DFT results

r²SCAN predicts that CaCu5-type LaNi5 in P6/mmm has a σ_abs/V for a small spherical nanoparticle in water at λ = 400–700 nm of 16 μm²/μm³ and a σ_abs/V for a small spherical nanoparticle in water at λ = 700–1350 nm of 4.0 μm²/μm³.
r2SCAN+rVV10 gives Sn6Sb2AsTe3 in C2/m a maximum ρλ over the transport axes of 15.8 ×10⁻¹⁶ Ω m².
r²SCAN predicts that YAgAuSi2 in I-4m2 has an interband ε2 at 0.5 eV of 4.3, an interband ε2 at 0.75 eV of 42, an interband ε2 at 1 eV of 33, an interband ε2 at 1.25 eV of 25, an interband ε2 at 1.5 eV of 22 and an interband ε2 at 2 eV of 13.
r²SCAN predicts that Pd7Ag in Fm-3m has a K0 of 170 GPa.